Computed values

bare bixbyite In2O3(111), surface In atom (bonded to 5 O, and to F of the adsorbate; 0.8 Å below the adsorbate-free surface's top heavy atom; one of 2 alike) beside reacted XeF2 (split into FXe (on O) and F (on In)), coverage 0.56 per nm² | PBEsol ΔSCF on r2SCAN+rVV10 geometries (remark: its lab check passed, but had no case like this; other products may be lower) | core-level In 3d5/2 binding-energy shift (relative to the substrate's own line): 0.15 eV
amorphous InGaZnO4 with 6.9 OH groups/nm², In atom (bonded to 3 C, and to O of the surface) of intact adsorbed (3-dimethylaminopropyl)dimethylindium, adsorbed at an areal density of 0.86/nm² | PBEsol ΔSCF on r2SCAN+rVV10 geometries (remark: its lab check passed, but had no case like this; one small patch, and a learned potential made the glass; the surface is metastable, as it has a lower form; partly dissociated, with a bond stretched by over 18%; a bond of the surface opens) | core-level In 3d5/2 binding-energy shift (relative to the substrate's own line): -0.32 eV